DFT results

Crystal & Space group & Case & Functional & Theoretical band-gap energy [eV] \\
\hline
GaInB6N8 & Pmm2 & at 1 GPa & r2SCAN & 0.93 \\